DFT results

compound; space group; system; theory; remark; A_iso(¹⁷⁷Hf) [MHz]; axial part (A∥ − A_iso)/2 of the ¹⁷⁷Hf hyperfine tensor [MHz]
HfO2; Pca21; Al on Hf's site next to F on O's site, charge +1, spin 1/2, on the O site with 3 Hf at a mean 2.10 Å, about C1 symmetry, nucleus: Hf with 7 O at 2.01 to 2.55 Å, 2.55 Å from the atom with the most spin; r2SCAN on HSE06 geometries; "a lower, rearranged state exists; the electron may be partly the host's own; the isotropic part lacks core polarization"; -5.68; 0.81